DFT results

r2SCAN+rVV10 on r2SCAN geometries run on initially bare monoclinic HfO2(-111), then modified (O replaced by 2 F: 0.8 per nm²), recoil ejection of F from the surface, kick along the outward normal to the F atom, which has 3 F-Hf bonds to the surface and is outermost, 1.31 nm² cell at 0 K (remark: not checked against measurements) finished: energy cost of removing a neutral fluorine atom with all atomic positions fixed = 7.09 eV
transition-state theory on HSE06-D3(BJ)//r2SCAN+rVV10 run on α-cristobalite SiO2(101) at a hydroxyl coverage of 4.9 nm⁻² (one OH per silanol Si), reaction O-AlEt2* + H → O-AlEt* + C2H6 (ligand's removal by a hydrogen atom; following O-H* + AlEt3 → O-AlEt2* + C2H6; the grafted Al is bonded to one O and one OH of the surface), 1.63 nm² surface cell (remark: not checked against measurements) finished: base-10 logarithm of the forward reaction rate (s⁻¹ per vacant site) for the gaseous reactant at 1 Torr and 100 °C = -7.1, base-10 logarithm of the forward reaction rate (s⁻¹ per vacant site) for the gaseous reactant at 1 Torr and 200 °C = -4.4, base-10 logarithm of the forward reaction rate (s⁻¹ per vacant site) for the gaseous reactant at 1 Torr and 300 °C = -2.6, base-10 logarithm of the forward reaction rate (s⁻¹ per vacant site) for the gaseous reactant at 1 Torr and 400 °C = -1.4
r²SCAN run on amorphous Ga-Zn oxide (Ga:Zn = 2:1), Ga atom (bonded to 5 O; 3.50 Å from the defect) at an O vacancy (charge 0; the missing O was bonded to 2 Ga and 1 Zn; nearest metals Ga at 1.4 Å, Zn at 1.7 Å, Ga at 1.8 Å, Zn at 3.3 Å and Ga at 3.5 Å) (remark: not checked against measurements; a learned potential made the glass; with the core hole its sign may differ) finished: Ga 1s BE shift (initial state only) vs. mean Ga BE of the defect-free film = -0.10 eV, defect-induced initial-state shift in the Ga 1s binding energy of the same atom = -0.07 eV
r2SCAN+rVV10 run on shorted metal-ferroelectric-metal structure of Pca2_1 HfO2(001) with W(110) as top and bottom electrodes, 8 cation planes thick, bcc W strained to fit the film, abrupt single-domain model, polarization counted from cubic fluorite, with 1 O removed for each outermost cation at its top interface, polarized toward the top interface (remark: not checked against measurements) finished: out-of-plane polarization change ΔPz from cubic fluorite to the film-center structure at zero field = 46.1 μC/cm², displacement field D in the middle of the film = 43.7 μC/cm², out-of-plane strain εzz in the middle of the film (vs. bulk at the same in-plane lattice constants) = 0.3 %, mean cation–anion relative polar displacement along the plane normal in the bulk = 0.29 Å
r²SCAN run on amorphous InZnO_x (In/Zn = 2/1), O atom (of a hydroxyl; neighbours Zn at 2.08 Å (which has 5 O), In at 2.17 Å (6 O), In at 2.32 Å (6 O); H at 0.981 Å; 0.98 Å from the defect) at interstitial H (charge -1; as a hydroxyl; nearest metals In at 2.2 Å, In at 2.5 Å, Zn at 2.5 Å, In at 2.9 Å and Zn at 3.2 Å) (remark: not checked against measurements; a learned potential made the glass; it may ionize in a larger cell; metals trap two of the electrons, and in HSE06 such forms are almost never as stable as charge +1; without the cell's charged background, about 0.2 eV higher per unit of positive charge; with the core hole its sign may differ) finished: O 1s BE shift (initial state only) vs. mean O BE of the defect-free film = 0.90 eV, defect-induced initial-state shift in the O 1s binding energy of the same atom = 0.92 eV
r2SCAN on r2SCAN+rVV10 geometries run on hydroxylated MgO(111) substrate with 13.1 × 10¹⁴ bridging OH groups/cm², Si atom (bonded to 2 H and 2 Cl, and to O of the surface) of intact adsorbed SiH2Cl2, coverage 1.09 × 10¹⁴ cm⁻² (remark: at best metastable, as a reacted form is lower; a bond of the surface opens) finished: Bader charge on Si in the ground state = 2.79 e, net Bader charge of the core-ionized silicon atom, core-hole charge included = 2.17 e, ΔN_Bader of the adsorbate (core-hole state minus ground state, overestimates charge transfer) = 0.26
optB88-vdW//rev-vdW-DF2 run on Br-precovered Mo(321) (7.2 Br per nm²) with adsorbed OH, 1.11 nm² surface supercell (remark: the same calculation in rev-vdW-DF2 missed its lab check on clean surfaces) finished: formation energy referenced to gas-phase H2O and H2 = -1.26 eV, change in E_ads with respect to the pristine surface (positive = less strongly bound) = 0.60 eV
r²SCAN run on Pd2Si (space group P-62m), Ge on Pd's site, the lowest of the inequivalent sites, rich limits set by the pure elements or spontaneous vacancies, ignoring other compounds (remark: not checked against measurements) finished: solution energy of Ge under Pd-rich conditions, relative to bulk Ge = 2.05 eV, solution energy of Ge under Si-rich conditions, relative to bulk Ge = 1.01 eV
HSE06 on r2SCAN geometries run on amorphous InZnO_x (In/Zn = 1/5), O atom (bonded to 2 In and 2 Zn; 2.90 Å from the defect) at an O vacancy holding one H (charge +1; as H on metal; the missing O was bonded to 4 Zn; nearest metals Zn at 1.9 Å, Zn at 2.0 Å, Zn at 2.0 Å, Zn at 2.6 Å and In at 3.0 Å) (remark: such values missed their lab check; a learned potential made the glass; the sign means little, as η is near 1) finished: nuclear quadrupole coupling constant C_Q of ¹⁷O = 2.16 MHz
HSE06 on r2SCAN+rVV10 geometries run on substitutional Gd on the Hf site with a paired O vacancy at the 180° domain boundary on the (100) plane in polar Pca2₁ HfO2, tetragonal component reversed, polar layers kept in register, charge +1, sites (0, 0, 0) and (0.25, -0.25, 0.25) in fractional coordinates of the non-polar parent cell, O site coordination 3, 51 Å² of wall for each defect (remark: not checked against measurements; the wall slides freely from some places; uncorrected for its images' field, which can attract the wall) finished: defect–wall interaction energy, with attraction counted as positive = 1.498 eV
HSE06 on r2SCAN geometries run on amorphous InZnO_x (In/Zn = 5/1), In atom (bonded to 6 O; to 7 O without the defect; 2.91 Å from the defect) at interstitial H (charge +1; as a hydroxyl; nearest metals Zn at 2.5 Å, In at 2.6 Å, In at 2.7 Å, In at 2.9 Å and In at 3.1 Å) (remark: such values missed their lab check, which had only other elements; a learned potential made the glass; the sign means little, as η is near 1) finished: ¹¹⁵In C_Q = -258 MHz
r2SCAN on HSE06 geometries run on zircon-type ZrSiO4, Al-H pair (Al_Si–H_i), charge +1, spin 1/2, about C1 symmetry, nucleus: O with 1 Si at 1.63 Å and 2 Zr at 2.12 to 2.33 Å, 2.85 Å from the atom with the most spin (remark: in a test radical the isotropic part was over 25% off the all-electron value) finished: ¹⁷O isotropic hyperfine coupling constant = -5.03 MHz, axial component of the ¹⁷O hyperfine tensor, (A∥ − A_iso)/2 = -5.78 MHz
HSE06+D3(BJ) run on an S vacancy with added 2 F near the interface of amorphous HfO2 on monolayer WS2, 1.5 Å into the monolayer WS2 from interface 1 (remark: one site in one model; includes a wider rearrangement of the stack; not checked against measurements) finished: binding energy (positive if bound) relative to 2 separate atoms of interstitial F 0.9 Å into the amorphous HfO2 (Fermi level at the VBM of monolayer WS2) = 1.70 eV, binding energy (positive if bound) relative to 2 separate atoms of interstitial F 0.9 Å into the amorphous HfO2 (Fermi level at mid-gap of monolayer WS2) = -1.06 eV, binding energy (positive if bound) relative to 2 separate atoms of interstitial F 0.9 Å into the amorphous HfO2 (Fermi level at the CBM of monolayer WS2) = -2.86 eV
PBEsol run on hydroxylated α-Al2O3(0001) surface with 15.3 bridging OH groups per nm², band of the Al-O stretch of OH bonded to two Al and Mo (mixed with the Al-O stretch of O bonded to two Al and Mo; one mode per cell) at the reacting site after the step O-H* + O-MoF5* → (O)2MoF4* + HF (earlier: MoF6 binds at O-H and loses F as HF), 1.4 nm² supercell (remark: such values missed their lab check in r2SCAN+rVV10; the product may have lower forms; less sure, as it couples to atoms that were held) finished: harmonic vibrational wavenumber ν̃ = 632 cm-1
PBEsol on HSE06 geometries run on m-ZrO2, Pd-for-Zr substitution (PdZr), charge -1, spin 1/2, about C1 symmetry, nucleus: Zr with 7 O at 2.00 to 2.32 Å, 3.94 Å from the atom with the most spin finished: integrated spin magnetization in the atom's Voronoi volume = 0.015 electrons
r²SCAN run on TaB2 (space group P6/mmm, #191), Mn diffusing by the vacancy mechanism, occupying the Ta lattice site, associated with a missing Ta atom (remark: not checked against measurements; the ideal crystal is unstable in this method) finished: binding energy of the solute–vacancy pair (positive values mean binding) = 0.01 eV
harmonic transition-state theory on r2SCAN+rVV10//rev-vdW-DF2 run on the reaction CN* → C* + N* on Rh(100) (remark: the same calculation in rev-vdW-DF2 missed its lab check on barriers) finished: 200 °C forward rate constant, log10(k/s⁻¹) = -5.3, 300 °C forward rate constant, log10(k/s⁻¹) = -2.1, 400 °C forward rate constant, log10(k/s⁻¹) = 0.1, base-10 logarithm of the per-site reverse rate constant in s⁻¹ at 300 °C and unit coverages = -7.8
r²SCAN run on non-polar orthorhombic (Pbcn) HfO2 with Tb on 6.25% of the cation sites and compensating vacancies on 1.56% of the O sites, stress-free, one quasi-random Hf30Tb2O63 cell (remark: not checked against measurements) finished: energy relative to the polar orthorhombic Pca2_1 phase = 48.2 meV per formula unit
PBEsol run on single Ga adatom on the Ti(0001) surface (remark: the same calculation in r2SCAN+rVV10 missed its lab check on barriers; the program warned about an electronic state) finished: ΔE_hop, easy direction = 0.085 eV
r2SCAN on HSE06 geometries run on cubic diamond (C), Zn at a substitutional site (ZnC), charge 0, spin 1, about C2v symmetry, nucleus: C with 3 C at 1.48 to 1.51 Å and 1 Zn at 1.78 Å, 2.94 Å from the atom with the most spin, mean of 2 alike finished: integrated spin magnetization in the atom's Voronoi volume = 0.129 electrons
HISS run on bixbyite In2O3 (space group Ia-3), interstitial N, net spin 1 μB at charge +4 and 0 μB at charge +3, in a metastable form at charge +3 (remark: the same atoms are lower as another defect; such barriers missed their lab check, and real ones can be far lower) finished: classical barrier for electron capture at charge state +4 (configuration-coordinate diagram) = 0.06 eV, Eb (Marcus), electron capture, q = +4 = 0.08 eV
r2SCAN ΔSCF on HSE06 geometries run on amorphous HfO2 on amorphous Al2O3, Hf atom (bonded to 1 H at 1.91 Å and 6 O at 2.04 to 2.19 Å; bonded to the added H; 3.3 Å into the amorphous HfO2 from the interface) at interstitial H (charge -1; 3.5 Å into the amorphous HfO2 from the interface) in a stack (remark: atoms' shifts narrowly missed their lab check; one small model of the interface; includes a wider rearrangement of the stack; the frozen core made Hf's shifts 21% too large in test molecules) finished: hafnium 4f binding energy minus its average over the interior of the amorphous HfO2 lacking the defect = -0.55 eV
RPBE//rev-vdW-DF2 run on decomposition of AlH(CH3)2* to Al(CH3)2* + H* over Al/Ir-terminated IrAl(110) in the presence of coadsorbed CH2CHCH2 (2.9 nm⁻²), 1.02 nm² surface supercell (remark: an earlier saddle may be higher; the clean surface's value is doubtful) finished: ΔΔE_TS (covered − clean, each vs. gas phase) = 1.48 eV
rev-vdW-DF2 run on solid Co(C15H23Si2)(cod) (C15H23Si2 has SMILES C[Si](C)(C)c1cc([Si](C)(C)C)[c-]2ccccc12), molecular crystal, space group P21/c, 4 formula units per primitive cell (remark: this method missed its lab check on differences between like compounds; this functional's sublimation energies depend on the pseudopotentials) finished: ΔE_sub (static, no vibrations) = 137.8 kJ mol⁻¹, latent heat of sublimation at 298 K, estimated by subtracting 2RT from the static energy = 132.8 kJ mol⁻¹, energy required to separate the crystal into isolated molecules frozen at their crystal geometry = 143.8 kJ mol⁻¹, molecular relaxation energy (gas-phase minimum minus isolated molecule at its crystal geometry) = -6.0 kJ mol⁻¹